First-principles data

Formula & Symmetry & Case & Theory & Remark & Result \\
\hline
rutile TiO2 & - & rhodium atom occupying a titanium lattice site, charge 0, spin 1/2, about C2h symmetry, nucleus: Ti with 6 O at 1.92 to 1.99 Å, 3.58 Å from the atom with the most spin, mean of 4 alike & HSE06 hybrid DFT & not checked against measurements & nuclear quadrupole coupling constant C_Q of ⁴⁷Ti -17.9 MHz; electric field gradient asymmetry parameter 0.32 \\
tetragonal SrTiO3 & I4/mcm & hydrogen at an interstitial site paired with an aluminum atom occupying a titanium lattice site, charge +1, spin 1/2, about C1 symmetry, nucleus: Ti with 6 O at 1.84 to 2.17 Å, 2.17 Å from the atom with the most spin & r2SCAN on HSE06 geometries & some of the distortion may be the host's own & nuclear quadrupole coupling constant C_Q of ⁴⁷Ti 17.3 MHz; net unpaired spin inside the atomic Voronoi polyhedron -0.010 electrons \\
AlN & - & yttrium atom occupying an aluminum lattice site paired with a titanium atom occupying an aluminum lattice site, charge 0, spin 1/2, about Cs symmetry, nucleus: Ti with 4 N at 1.96 to 2.05 Å, part of the defect and with the most spin & PBEsol on HSE06 geometries & not checked against measurements & nuclear quadrupole coupling constant C_Q of ⁴⁷Ti -21.9 MHz \\
m-HfO2 & - & titanium atom occupying a hafnium lattice site paired with a fluorine atom occupying an oxygen lattice site, charge -1, spin 1, on the O site with 3 Hf at a mean 2.08 Å, about C1 symmetry, nucleus: Ti with 6 O at 2.13 to 2.34 Å and 1 F at 2.22 Å, part of the defect and with the most spin & DD-PBE0 on HSE06 geometries & not checked against measurements & nuclear quadrupole coupling constant C_Q of ⁴⁷Ti 18.7 MHz \\